First-principles data

* NaPd3Hg5 [Amm2, No. 38], (100) facet: DFT (r2SCAN) vacuum work function 3.8 eV